When HfWSiC (Pmmm) is calculated with r2SCAN meta-GGA (remark: doubtful), the ⟨v_F⟩ is 5.314 10⁵ m/s.
When hcp tin (P6_3/mmc) (at 3 GPa) is calculated with DFT (PBE) (remark: doubtful), the ⟨v_F⟩ is 12.84 10⁵ m/s.
When B2 CdAu (Pm-3m) is calculated with PW91 (remark: doubtful), the ⟨v_F⟩ is 15.38 10⁵ m/s.
When Ce2TeS (P4/mmm) (-0.5% biaxial strain in the (100) plane) is calculated with DFT (PBEsol), the ⟨v_F⟩ is 1.013 10⁵ m/s, the largest atomic spin magnetic moment is 0.660 μ_B, the strain energy is 0.522 meV per atom and the average in-plane normal stress (+ tensile, − compressive) is -0.667 GPa.
We ran DFT (PBE) on TlGaBi2 (P4/mmm) (+0.8% uniaxial strain along [100]) (remark: doubtful) and found that its ⟨v_F⟩ is 6.080 10⁵ m/s.
We ran r2SCAN meta-GGA on NiCu (P-6m2) and found that its ⟨v_F⟩ is 3.741 10⁵ m/s.
When InGa (R-3m) is calculated with DFT (PBE), the ⟨v_F⟩ is 13.98 10⁵ m/s.
We ran DFT (PBE) on hexagonal close-packed ruthenium and found that its ⟨v_F⟩ is 6.698 10⁵ m/s.
We ran DFT-LDA on lanthanum tristannide (Pm-3m) (on the lattice of LaPb3) (remark: doubtful) and found that its ⟨v_F⟩ is 5.135 10⁵ m/s.
When MnNi (R-3m) (on the lattice of RuNi) is calculated with DFT (PBEsol), the ⟨v_F⟩ is 2.362 10⁵ m/s.
When TaTiRu2 (P4/mmm) (+4.5% shear strain between [110] and [001]) is calculated with DFT-LDA, the ⟨v_F⟩ is 3.267 10⁵ m/s.
We ran DFT (PBE) on B2 IrAl (Pm-3m) (remark: doubtful) and found that its ⟨v_F⟩ is 3.611 10⁵ m/s.
We ran DFT (PBEsol) on B2 CuPd (Pm-3m) and found that its ⟨v_F⟩ is 3.609 10⁵ m/s, its orientationally averaged unscreened plasma frequency is 5.668 eV and its orientation-averaged ρλ product is 9.373 10⁻¹⁶ Ω m².
When Heusler Co2FeGe is calculated with WC, the ⟨v_F⟩ is 2.583 10⁵ m/s and the largest atomic spin magnetic moment is 2.774 μ_B.
When AuCuCl2 (P4/mmm) (on the lattice of AgCuCl2) is calculated with DFT (PBE), the ⟨v_F⟩ is 3.004 10⁵ m/s.
When Ag2CoAl (P4/mmm) is calculated with rev-vdW-DF2, the ⟨v_F⟩ is 3.087 10⁵ m/s.
When TaNbN2 (P4/mmm) is calculated with r2SCAN meta-GGA, the ⟨v_F⟩ is 8.454 10⁵ m/s.
We ran rev-vdW-DF2 on niobium nitride (Fm-3m) (at 5 GPa) and found that its ⟨v_F⟩ is 8.702 10⁵ m/s.
When NiAs-type TiTe (P63/mmc) is calculated with r2SCAN meta-GGA (remark: doubtful), the ⟨v_F⟩ is 2.106 10⁵ m/s.
When Co2CuAl (P4/mmm) is calculated with revPBE (remark: doubtful), the ⟨v_F⟩ is 1.931 10⁵ m/s.
We ran PBE+D3+SOC on Ga2SbBi (P4mm) (at 6 GPa) (remark: doubtful) and found that its ⟨v_F⟩ is 6.634 10⁵ m/s.
We ran DFT-LDA on AgGaOSe (R3m) (remark: doubtful) and found that its ⟨v_F⟩ is 4.558 10⁵ m/s.
When Ta2CoAl (Pmmm) is calculated with DFT (PBE) (remark: doubtful), the ⟨v_F⟩ is 3.081 10⁵ m/s.
When AuBiO2 (P4mm) is calculated with DFT (PBE), the ⟨v_F⟩ is 2.332 10⁵ m/s.
We ran DFT (PBEsol) on NiAs-type nickel(II) sulfide (+2.4% biaxial strain in the (11-20) plane, other dimensions held) (remark: doubtful) and found that its ⟨v_F⟩ is 3.323 10⁵ m/s.
We ran r2SCAN meta-GGA on Ag2PdAl (P3m1) (at 2.5 GPa) (remark: doubtful) and found that its ⟨v_F⟩ is 7.898 10⁵ m/s.
We ran DFT-LDA on hcp gold (+0.8% biaxial strain in the (11-20) plane) and found that its ⟨v_F⟩ is 12.45 10⁵ m/s.
When ErTlSe2 (R-3m) is calculated with DFT (PBEsol), the ⟨v_F⟩ is 0.907 10⁵ m/s and the largest atomic spin magnetic moment is 2.661 μ_B.
When PdCd3 (Pm-3m) is calculated with DFT-LDA, the ⟨v_F⟩ is 11.96 10⁵ m/s.
When Heusler Co2MnSi is calculated with DFT (PBEsol), the ⟨v_F⟩ is 5.275 10⁵ m/s, the spin polarization near the Fermi level is 98.12 %, the second-order elastic constant C44 is 158.8 GPa and the largest atomic spin magnetic moment is 2.836 μ_B. When it is measured, the ordered moment is 3.57 μB (Heusler, for Mn).
When TaAl (Cmmm) is calculated with WC (remark: doubtful), the ⟨v_F⟩ is 5.696 10⁵ m/s.
We ran DFT (PBE) on Ti3Sn (Pm-3m) (remark: doubtful) and found that its ⟨v_F⟩ is 1.838 10⁵ m/s.